Simulation summary

Calculations on gaseous MoO2(NMe2) (name: (dimethylamido)dioxomolybdenum) with B2GP-PLYP-D3(BJ)//ωB97X-D3(BJ) (remark: not checked against measurements) yield an ionization energy without geometry relaxation of 7.96 eV, an adiabatic ionisation potential (AIP) of 7.66 eV, a vertical electron affinity (VEA) of 1.22 eV, an electron affinity (adiabatic) of 1.43 eV and a vertical detachment energy (VDE) of the anion of 1.42 eV.